With r2SCAN+rVV10, we obtain for a 3-atom Ag cluster on the bare InP(110) surface (most stable structure that is 3D or stands on the surface) a shortest Ag-Ag distance in the cluster of 2.65 Å, a min. distance to a surface phosphorus atom of 2.37 Å, a net Bader charge of the cluster of 0.05 e, a m$_{s}$ of the cluster (Hirshfeld, net) of 0.6 Bohr magnetons and a cluster–support adhesion energy, E$_{adh}$ (gas-phase cluster fixed in the adsorbed geometry as reference, positive for binding) of 2.86 eV.
Calculations on NaCl-type AlN with B substituting 8.33% of the cations (stress-free, Al$_{44}$B$_{4}$N$_{48}$ SQS supercell, one configuration) with r2SCAN (remark: the same calculation in r2SCAN+rVV10 missed its lab check) yield a relative energy (wurtzite phase = 0) of 407.0 meV per formula unit.
With r2SCAN-D4/SMD//B3LYP-D4 with 12 explicit outer waters, we obtain for the acid dissociation [Ta(H$_{3}$SiO$_{4}$)(OH)$_{4}$(H$_{2}$O)] ⇌ [TaO(H$_{3}$SiO$_{4}$)(OH)$_{3}$(H$_{2}$O)]⁻ + H⁺ in water (ligand, in any protonation state: silicate) (remark: the same calculation in ωB97M-V/SMD missed its lab check; the method's mean absolute error on like measurements is 2.6 log units) an acid dissociation exponent at 25 °C of 6.2.
With rev-vdW-DF2, we obtain for SiHOC(CH3)(CHC(CH3)(O)) adsorbed on Ru(10-11) (remark: some starts fell apart, so it may be short-lived) a length of the Si–H bond in the adsorbed state of 1.50 Å.
Calculations on an O atom (bonded to 2 Ga and 2 Zn at 1.91 to 2.14 Å) in InGaZnO$_{4}$ (amorphous, quench rate = 3 K/ps) (melt-quench model no. 7, without defects) with LAK on r2SCAN geometries (remark: such values missed their lab check; a learned potential made the glass) yield an electric quadrupole coupling constant C_Q of the O-17 nucleus of 3.13 MHz.
Calculations on Ti in an interstitial position in Si (defect density 1e20 cm-3, +1 charge state, 3 unpaired spins, electron-phonon scattering not included) with PBEsol (partly with r2SCAN force constants) + T-matrix and Boltzmann transport (remark: the same calculation in r2SCAN missed its lab check on dopants that give free carriers; leaves out scattering by the defect's spin or reorientation) yield a LTC at 300 K with the defect modelled as massless and altering only the interatomic force constants of 97.0 W/(m K).
Calculations on one Ne atom in densified SiO$_{2}$ glass (energetically preferred site in one glass model, centered 2.63 Å from the nearest atom of the unperturbed network, closest approach Ne–O at 2.71 Å) with r2SCAN+rVV10 (remark: not checked against measurements; the glass is a bond-switching model) yield an E$_{sol}$ (vs. free gas, < 0 if bound) of -0.08 eV and a ZPE term in the dissolution energy of 0.02 eV.
With PBEsol ΔSCF on r2SCAN+rVV10 geometries, we obtain for an Al atom (in C4H10Al; bonded to 2 C, and to 2 O of the surface) of the adsorbed product of the step O-H* + AlEt3 → O-AlEt2* + C2H6 on amorphous HfO$_{2}$ with 6.7 OH groups/nm² (adsorbate coverage of 0.84 per nm²) (remark: its lab check passed, but had no case like this; one small patch, and a learned potential made the glass; its calibration, in a metal, may not carry over; the product may have lower forms) a binding energy E$_{b}$ of the aluminum 2p3/2 level with respect to the vacuum level of the surface without adsorbates (calibrated to one measured line) of 76.91 eV.
Calculations on H in an interstitial position in zircon-type HfSiO$_{4}$ (charge 0, spin 1/2, about C2 symmetry, nucleus: O with 1 Si at 1.63 Å and 2 Hf at 2.12 to 2.26 Å, 2.49 Å from the atom with the most spin, mean of 2 alike) with PBEsol on HSE06 geometries (remark: this charge is never the stable one) yield an a$_{iso}$(¹⁷O) of -6.41 MHz, a ¹⁷O dipolar hyperfine coupling T (A∥ = a$_{iso}$ + 2T) of -2.83 MHz and an atomic spin population (Voronoi partitioning) of 0.016 electrons.
Calculations on the reaction Al(N(CH3)2)3* + IrCl(CO)3* → Al(N(CH3)2)3Cl* + Ir(CO)3* on Al/Ir-terminated IrAl(110) with harmonic transition-state theory on r2SCAN+rVV10//rev-vdW-DF2 (remark: the same calculation in rev-vdW-DF2 missed its lab check on barriers; a much lower path may exist) yield a log10 of the forward rate constant in s⁻¹ at 200 °C, per site at unit coverages of -1.9, a log10 of the forward rate constant in s⁻¹ at 300 °C, per site at unit coverages of 0.4, a log10 of the forward rate constant in s⁻¹ at 400 °C, per site at unit coverages of 2.0 and a log10 k$_{b}$ (s⁻¹ per site, unit coverages) at 300 °C of -2.8.
With ωB97M-V//ωB97X-D3(BJ), we obtain for the gas-phase dissociative ionization e⁻ + PdF4 → PdF3⁺ + F + 2 e⁻ (remark: not checked against measurements; a ground state's spin is unsure) a 0 K thermochemical threshold energy of 13.96 eV.
With LAK on r2SCAN geometries, we obtain for an O atom (neighbours Zn at 1.93 Å (which has 4 O), In at 2.06 Å (3 O), In at 2.17 Å (5 O); 3.54 Å from the defect) at an O vacancy (charge +1; the missing O was bonded to 3 In; nearest metals In at 1.9 Å, In at 2.1 Å, In at 2.7 Å, Zn at 3.0 Å and Zn at 3.3 Å) in amorphous oxide of In and Zn in the atomic ratio 1:1 (remark: a learned potential made the glass; this form is never the stable one in HSE06) a s contribution to the local spin moment in the PAW sphere of 0.003 electrons and a p-orbital spin population in the atom's PAW sphere of 0.070 electrons.